Simulation summary

| formula | case | method | remark | forward barrier E_a,fwd, referenced to the adsorbed reactant [eV] |
|---|---|---|---|---|
| reaction Ir(EtCp)(cod)* → Ir(cyclo[CCH2CH2CHCHCH2CH2CH])(EtCp)* + H* on Ir(111) precovered with 3.7 CO per nm² | 1.61 nm² cell, cod: 1,5-cyclooctadiene | optB88-vdW//rev-vdW-DF2 | the same calculation in rev-vdW-DF2 missed its lab check on clean surfaces' barriers | 0.65 |